{"compound": "NbPd₅Ag₂", "space_group": "I4/mmm", "method": "linear response in r2SCAN", "r2SCAN electron-phonon coupling strength": 0.15}
{"compound": "Nb₂BN", "space_group": "Cmcm", "method": "linear response in r2SCAN", "r2SCAN electron-phonon coupling strength": 0.58}
{"compound": "Pd₄SnSb₃", "space_group": "Imm2", "method": "linear response in r2SCAN", "r2SCAN electron-phonon coupling strength": 0.47}
{"compound": "Zr₆AgIn", "space_group": "Pm3̄", "method": "linear response in r2SCAN", "r2SCAN electron-phonon coupling strength": 0.50}
{"compound": "Sc₂Pt₃Ga₅", "space_group": "Cmc2₁", "method": "linear response in r2SCAN", "r2SCAN electron-phonon coupling strength": 0.57}
{"compound": "ScNi3B2", "space_group": "Imma", "method": "linear response in r2SCAN", "r2SCAN electron-phonon coupling strength": 0.31}
{"compound": "NiPd2Sn4", "space_group": "C2/m", "method": "linear response in r2SCAN", "r2SCAN electron-phonon coupling strength": 0.33}
{"compound": "ZrNbRh₆", "space_group": "Fm3̄m", "method": "linear response in r2SCAN", "r2SCAN electron-phonon coupling strength": 0.31}
{"compound": "MnP-type platinum monogermanide", "space_group": "Pnma", "method": "linear response in r2SCAN", "r2SCAN electron-phonon coupling strength": 0.37}
{"compound": "YAuZn₄", "space_group": "P6̄m2", "method": "linear response in r2SCAN", "r2SCAN electron-phonon coupling strength": 0.64}
{"compound": "Th2AsTe", "space_group": "R-3m", "method": "linear response in r2SCAN", "r2SCAN electron-phonon coupling strength": 0.45}
{"compound": "TiNbC₂", "space_group": "R3̄m", "method": "linear response in r2SCAN", "r2SCAN electron-phonon coupling strength": 0.57}
{"compound": "MgSc₂S₃", "space_group": "P3̄m1", "method": "linear response in r2SCAN", "r2SCAN electron-phonon coupling strength": 0.57}
{"compound": "Y₃GeSe₂", "space_group": "Immm", "method": "linear response in r2SCAN", "r2SCAN electron-phonon coupling strength": 0.23}
{"compound": "HfZr2N3", "space_group": "P-3m1", "method": "linear response in r2SCAN", "r2SCAN electron-phonon coupling strength": 0.86}
{"compound": "PtAu₃Ga₂", "space_group": "Cmc2₁", "method": "linear response in r2SCAN", "r2SCAN electron-phonon coupling strength": 0.61}